Simulation summary

With LAK + Boltzmann transport with a constant mean free path, we obtain for D019 Al3La (r2SCAN structure) (remark: the same calculation in r2SCAN missed its lab check; the mean Hall coefficient's sign depends on the scattering that is assumed; so anisotropic that a polycrystal's value can lie far from the mean) a weak-field ordinary Hall coefficient at 295 K with the magnetic field along the a axis of 2.76 ×10⁻¹⁰ m³/C, an ordinary part of the weak-field Hall coefficient at 295 K for H//c (RH < 0 if electron-like) of -9.15 ×10⁻¹⁰ m³/C and an orientationally averaged weak-field ordinary Hall coefficient at 295 K of -1.21 ×10⁻¹⁰ m³/C. With collision-limit rate theory on ωB97M-V//ωB97X-D3(BJ), we obtain for the gas-phase reaction WOF4 + HCOOH → WO(HCOO)F3 + HF (remark: this method missed its lab check on rates; no saddle was found, and the real rate may be far lower) a log10 k∞ at 100 °C (upper limit, k∞ in cm³ molecule⁻¹ s⁻¹) of -12.6, a log10 k∞ at 200 °C (upper limit, k∞ in cm³ molecule⁻¹ s⁻¹) of -12.1, a log10 k∞ at 300 °C (upper limit, k∞ in cm³ molecule⁻¹ s⁻¹) of -11.7 and a log10 k∞ at 400 °C (upper limit, k∞ in cm³ molecule⁻¹ s⁻¹) of -11.5. With harmonic transition-state theory on RPBE//rev-vdW-DF2, we obtain for Al(CH3)3F(a) + MoO2F(a) → Al(CH3)2F(a) + MoO2(CH3)F(a) on a Mo(110) surface (remark: close to its periodic image, so may depend on the cell's size; only an estimate, as no saddle converged) a log10 k_fwd (s⁻¹ per site, unit coverages) at 200 °C of 8.4, a log10 k_fwd (s⁻¹ per site, unit coverages) at 300 °C of 8.9 and a log10 k_fwd (s⁻¹ per site, unit coverages) at 400 °C of 9.3. Calculations on the gas-phase reaction IrCp(chd) → Ir(chd) + Cp (chd: 1,3-cyclohexadiene) with a collision-limit estimate on CCSD(T)//PBE0-D3(BJ) (remark: not checked against measurements) yield an upper bound on log10(k∞/s⁻¹) at 200 °C of -36.9, an upper bound on log10(k∞/s⁻¹) at 300 °C of -26.8 and an upper bound on log10(k∞/s⁻¹) at 400 °C of -19.7. With RPBE//r2SCAN+rVV10, we obtain for the reaction Sc(CH3)* + F* + Al(CH3)3(g) → Sc(CH3)2* + AlF(CH3)2(g) at a top Sc atom (originally bonded to 5 F) on ScF3(100) at its fivefold site (1.62 nm² cell) (remark: not checked against measurements; a state may be metastable) a ligand-uptake reaction energy of 1.04 eV. With LDA, we obtain for tetragonal (P42/nmc) HfO2 with N on 1.56% of the anion sites and F on 1.56% of the anion sites (stress-free, Hf32O62NF cell) (remark: the same calculation in r2SCAN+rVV10 missed its lab check; linear only in small fields; functionals disagree widely) an average low-frequency dielectric constant at constant strain of 59.4, a smallest principal static relative permittivity, strain-clamped of 18.6, an intermediate principal static dielectric constant (strain-clamped) of 75.8 and a maximum principal value of the clamped static dielectric tensor (constant strain) of 83.7. With optB88-vdW//rev-vdW-DF2, we obtain for *CH3N(CH2)CH3 → *CH3N(CH2)CH2 + *H over Pt(111) (remark: the same calculation in rev-vdW-DF2 missed its lab check) an activation energy from the adsorbed reactant of 0.70 eV. With PBEsol, we obtain for interstitial Fe in 4H-SiC [P63mc] (4H polytype, neutral, 2 unpaired electrons) (remark: from a small supercell, whose images affect the defect strongly; rough, as its distortion may be an artifact of one k-point) a d(Fe–Si) for the 3rd nearest Si atom of 2.26 angstrom, a spring constant for stretching between iron and the 3rd closest silicon atom of 7.3 eV/Å², an interatomic distance r(Fe–Si) to the 4th closest Si atom of 2.28 angstrom, a bond-stretching force constant k between Fe and its 4th closest Si atom of 4.3 eV/Å², a distance from Fe to each of its 5th through 6th closest Si neighbors of 2.31 angstrom and a bond-stretching force constant k between Fe and its 5th through 6th closest Si atoms of 4.8 eV/Å². With r2SCAN on r2SCAN+rVV10 geometries, we obtain for a surface N atom (bonded to 2 H and Si, and to Mo of the adsorbate; donating an H bond to N; level with the adsorbate-free surface's top heavy atom) beside the adsorbed product of the step Mo(CO)6 → Mo(CO)5* + CO on β-Si3N4 (0001) with surface densities of 6.0 nm⁻² for NH2 and 6.0 nm⁻² for NH (coverage 0.67 per nm²) (remark: the product may have lower forms) a N Bader charge (ground state) of -1.61 e and a QTAIM charge of N in the presence of the core hole, including the hole's charge of -1.46 e. With rev-vdW-DF2//r2SCAN+rVV10, we obtain for the reaction GeH4(g) + Cl* → H* + GeH3Cl(g) (exchange with a surface group; the two bonds swap partners) at a surface Si atom on Si(111):Cl (1.15 nm² cell) (remark: not checked against measurements) an E_ads of the unreacted molecule (negative = bound) of -0.14 eV, an energy of reaction between isolated reactants and isolated products of 0.21 eV, a reaction energy from separated reactants to adsorbed products, before desorption of -0.03 eV and a desorption energy of the gaseous product of 0.25 eV. With transition-state theory on ωB97M(2)//PBE0-D3(BJ), we obtain for the gas-phase reaction SiH2I2 + HF → SiH2FI + HI (remark: not checked against measurements; the barrier from the reactants' complex may be much higher) a common logarithm of the pseudo-unimolecular rate constant in s⁻¹ at 200 °C with the co-reactant at 100 Pa of -8.7, a common logarithm of the pseudo-unimolecular rate constant in s⁻¹ at 300 °C with the co-reactant at 100 Pa of -6.6 and a common logarithm of the pseudo-unimolecular rate constant in s⁻¹ at 400 °C with the co-reactant at 100 Pa of -5.2. Calculations on a Cl atom (bonded to Hf of the surface) of reacted MoO2Cl2 (split into ClMoO2 (on Hf and O) and Cl (on Hf)) on bare monoclinic HfO2(001) (coverage 0.95 per nm²) with r2SCAN ΔSCF on r2SCAN+rVV10 geometries (remark: not checked against measurements; the surface is metastable, as it has a lower form; other products may be lower) yield a Cl 2p3/2 CLS vs. Mo-bonded Cl in gas-phase MoO2Cl2 of -3.01 eV, a Cl 2p3/2 BE shift, initial-state part (reference: Cl bonded to Mo in gas-phase MoO2Cl2) of -1.92 eV and a final-state contribution to the Cl 2p3/2 core-level shift relative to Cl bonded to Mo in gas-phase MoO2Cl2 of -1.09 eV. With r2SCAN, we obtain for an O atom (bonded to 3 In at 2.07 to 2.18 Å) in amorphous 10:1:1 indium-gallium-zinc oxide (defect-free, quenched sample 1) (remark: such values missed their lab check; a learned potential made the glass) an electric quadrupole coupling constant C_Q of the O-17 nucleus of 5.54 MHz and an electric field gradient asymmetry parameter of 0.44. Calculations on the aqueous-phase hydrolysis of the Si-C linkage by H3O⁺ in the Si(OSiH3)2(OH)-CH3 cluster representing a low-κ organosilicate dielectric (3 further explicit waters, etchant at 1 mol/L, dissociative path) with LC-ωPBE-D3(BJ)/SMD//B3LYP-D4 (remark: this method missed its lab check; probably too high, as the hydronium must stay beside the bond) yield a maximum Gibbs energy rise from the reactants or any minimum to a later transition state at 25 °C of 194.2 kJ mol⁻¹ and a log10(k_Eyring/s⁻¹) per bond at 25 °C with 1 mol/L etchant of -21.2. With r2SCAN, we obtain for N at the coincidence interface of Ir(111) with O-terminated α-quartz SiO2(0001) (most stable interstitial site, one solute atom per 0.83 nm², matched at 13:4 surface cells, rotated by 13.9°, SiO2 strained by -0.4% and -0.4%) (remark: not checked against measurements; an idealized interface, with no sites tried inside the SiO2; the partner has distorted) a segregation energy from interstitial solution in bulk iridium (negative when the solute is bound) of -2.13 eV. With ωB97M-V//ωB97X-D3(BJ), we obtain for the gas-phase dissociation FeBr(CO)⁺ → Fe(CO) + Br⁺ (remark: not checked against measurements; a ground state's spin is unsure) a 0 K dissociation energy of 8.05 eV.